compound  symmetry  case  theory  remark  surface energy [J/m2]
SnNi2Y2(010)  Immm, no. 71  8.3 Å thick film  r2SCAN+rVV10  -  1.5
TaMo2  P4/mmm  (110) surface, 9.0 Å film  PBEsol  -  3.1
ZnRhSr2(11-20)  R3m, no. 160  6.5 Å thick film  MACE-MPA-0 (machine-learned potential)  -  0.6
InAlBSb3  Cm  (010) surface, 8.3 Å film  SevenNet-l3i5 (machine-learned potential)  -  0.4
Al3Ru2Mg(101)  P4/mmm, no. 123  11.7 Å thick film  PBEsol  -  2.3
ZnIr2Cr(110)  P4/mmm, no. 123  7.7 Å thick film  HSE06  doubtful: it includes the strain energy of another functional's geometry  2.6
CuRh4(110)  I4/m, no. 87  8.4 Å thick film  r2SCAN+SOC  -  2.7
Ni3CoFe(010)  Cmcm, no. 63  17.3 Å thick film  EAM (force field)  -  1.9
CoTaZrSi2(100)  I-4m2, no. 119  5.7 Å thick film  PET-OMat-S (machine-learned potential)  -  1.9
Pt2TiScCa(100)  I-4m2, no. 119  13.1 Å thick film  r2SCAN+SOC  -  1.4
MnTa4(110)  I4/m, no. 87  10.2 Å thick film  r2SCAN+rVV10  -  3.2
Al2Cu2Pt(11-20)  P3m1, no. 156  8.1 Å thick film  r2SCAN-L  doubtful: it includes the strain energy of another functional's geometry  1.3